DFT results

Task: estimate the DFT-HSE06 result for monoclinic BCdF₁₀Ta [P2₁/c].
Answer: computed band gap E_g 8.32 eV